Computed values

Calculations on AlIn2P2Sb (space group P-3m1, No. 164) with SCAN yield a density of states within about 0.4 eV of the Fermi level of 0.340 states/eV per atom.

With LDA, we obtain for N2TiZr (space group P4/mmm, No. 123) a density of states within about 0.4 eV of the Fermi level of 0.419 states/eV per atom.

With GGA-PBE, we obtain for Co6TiW (space group P4/mmm, No. 123) a density of states within about 0.4 eV of the Fermi level of 1.067 states/eV per atom.

With LAK, we obtain for AsIn3Sb2 (space group P3m1, No. 156) (remark: doubtful) a density of states within about 0.4 eV of the Fermi level of 0.025 states/eV per atom.

Calculations on CoCuTe4 (space group P21/c) with GGA-PBE yield a density of states within about 0.4 eV of the Fermi level of 0.413 states/eV per atom.

Calculations on a N(C) center in CSi5 (space group I-4m2, No. 119) (on 1 of 5 sublattice sites) with GFN1-xTB (tight binding) yield a density of states within about 0.4 eV of the Fermi level of 0.118 states/eV per atom.

With LDA, we obtain for O substituting for N (next to 2 Hf and 4 Ti) in HfTi5N6 (space group P-1) (1 in 12) a density of states within about 0.4 eV of the Fermi level of 0.403 states/eV per atom.

Calculations on a neutral v(Hf) center in CHfN2Zr2 (space group P3m1, No. 156) (cell size N_atoms = 24) with LAK yield a density of states within about 0.4 eV of the Fermi level of 0.175 states/eV per atom.